Simulation summary

| Formula | System | Functional | Length of the new F-Ni bond in the product [Å] | Length of the new S-O bond in the product [Å] |
|---|---|---|---|---|
| clean NiO(100) | ligand transfer O* + SF4 → O-SF3* + F*, which hands F to a top Ni atom (originally bonded to 5 O), in-plane supercell area: 1.38 nm2 | r2SCAN+rVV10 | 2.05 | 1.53 |